formula & symmetry & case & method & remark & result \\
\hline
adsorbate-free Pd (111) facet & - & Co atom (in C6H5CoO; bonded to 6 C, and to 2 Pd of the surface) of the adsorbed product of the step CoCp(CO)2 → Co(C5H5)(CO)* + CO*, coverage 0.95 × 10¹⁴ cm⁻² & r²SCAN ΔSCF on r²SCAN+rVV10 geometries & its lab check passed, but had no case like this; may be in another magnetic state; its calibration, in a metal, may not carry over; the product may have lower forms; less sure for a transition metal in a compound & Co 2p3/2 core-level binding energy (CLBE, Fermi-level reference, aligned to one measured peak) 778.52 eV \\
nickel (Ni) & Fm-3m, cubic & interstitial B at the 1/2⟨110⟩ edge dislocation, Burgers vector b = 1/2⟨110⟩, ξ = ⟨112⟩, glide on (111), linear defect density of 1 per 8.7 Å & RPBE & the same calculation in r2SCAN missed its lab check & E$_{b}$ to the dislocation, positive if attractive 0.58 eV \\